[B2GP-PLYP-D3(BJ)//ωB97X-D3(BJ)] gaseous TaHCl4, name: tetrachlorohydridotantalum (remark: not checked against measurements): IE_v = 10.67 eV, AIE = 9.46 eV, vertical EA = 1.69 eV, electron affinity (adiabatic) = 2.07 eV, vertical electron detachment energy of the anion = 2.51 eV
[CCSD(T)//ωB97X-D3(BJ)] gaseous Nb(OH)2, name: dihydroxoniobium (remark: not checked against measurements): IE_v = 7.22 eV, AIE = 7.17 eV
[r2SCAN-D4//ωB97X-D3(BJ)] gaseous W(C2Me2)(CO)4, name: (2-butyne)tetracarbonyltungsten (remark: not checked against measurements): IE_v = 7.61 eV, AIE = 7.50 eV, vertical EA = 0.66 eV, electron affinity (adiabatic) = 1.13 eV, vertical electron detachment energy of the anion = 2.05 eV
[ωB97M-V//ωB97X-D3(BJ)] gaseous In(vinyl), name: vinylindium (remark: not checked against measurements): IE_v = 7.73 eV, AIE = 7.51 eV, vertical EA = 0.11 eV, electron affinity (adiabatic) = 0.21 eV, vertical electron detachment energy of the anion = 0.21 eV
[B2GP-PLYP-D3(BJ)//ωB97X-D3(BJ)] gaseous HfCl3(dmp), name: trichloro(3-dimethylaminopropyl)hafnium (remark: not checked against measurements): IE_v = 9.19 eV, AIE = 7.92 eV, electron affinity (adiabatic) = 0.23 eV, vertical electron detachment energy of the anion = 0.90 eV
[B2GP-PLYP-D3(BJ)//ωB97X-D3(BJ)] gaseous V(NEtMe), name: (ethylmethylamido)vanadium (remark: not checked against measurements): IE_v = 6.01 eV, IE_ad (rearranged cation structure) = 5.74 eV, vertical EA = 0.45 eV, electron affinity (adiabatic) = 0.57 eV, vertical electron detachment energy of the anion = 0.61 eV
[B2GP-PLYP-D3(BJ)//ωB97X-D3(BJ)] gaseous Mo(CO)5(PH3), name: pentacarbonyl(phosphine)molybdenum (remark: not checked against measurements): IE_v = 8.23 eV, AIE = 7.99 eV, vertical EA = 0.12 eV
[r2SCAN-D4//ωB97X-D3(BJ)] gaseous InMeBr, name: bromo(methyl)indium (remark: not checked against measurements): IE_v = 7.85 eV, AIE = 6.93 eV, vertical EA = 1.56 eV, electron affinity (adiabatic) = 2.04 eV, vertical electron detachment energy of the anion = 2.26 eV
[r2SCAN-D4//ωB97X-D3(BJ)] gaseous SiMe2(NMe2)2, name: bis(dimethylamino)dimethylsilane (remark: not checked against measurements): IE_v = 7.30 eV, AIE = 6.81 eV
[PBE0-D3(BJ)//ωB97X-D3(BJ)] gaseous CrF5, name: chromium pentafluoride (remark: not checked against measurements): IE_v = 12.98 eV, vertical EA = 5.01 eV, electron affinity (adiabatic) = 5.48 eV, vertical electron detachment energy of the anion = 5.94 eV
[B2GP-PLYP-D3(BJ)//ωB97X-D3(BJ)] gaseous AlMe(OEt), name: ethoxo(methyl)aluminium (remark: not checked against measurements): IE_v = 7.20 eV, AIE = 6.25 eV, vertical EA = 0.72 eV, electron affinity (adiabatic) = 1.02 eV, vertical electron detachment energy of the anion = 1.28 eV
[CCSD(T)//ωB97X-D3(BJ)] gaseous TiI4, name: titanium tetraiodide: IE_v = 9.19 eV
[ωB97M-V//ωB97X-D3(BJ)] gaseous ZnEt2(NMe3), name: diethyl(trimethylamine)zinc (remark: not checked against measurements): IE_v = 7.88 eV, AIE = 7.02 eV
[ωB97M-V//ωB97X-D3(BJ)] gaseous ZrF(OH)3, name: fluorotrihydroxozirconium (remark: not checked against measurements): IE_v = 11.51 eV, AIE = 10.79 eV
[ωB97M-V//ωB97X-D3(BJ)] gaseous SiMe2Br2, name: dibromodimethylsilane (remark: not checked against measurements): IE_v = 10.32 eV, AIE = 9.71 eV, electron affinity (adiabatic) = 0.24 eV, vertical electron detachment energy of the anion = 2.21 eV
[CCSD(T)//ωB97X-D3(BJ)] gaseous Mo(NH2), name: amidomolybdenum (remark: not checked against measurements; a structure keeps a stray imaginary mode): IE_v = 6.78 eV, AIE = 6.71 eV, vertical EA = 0.64 eV, electron affinity (adiabatic) = 0.69 eV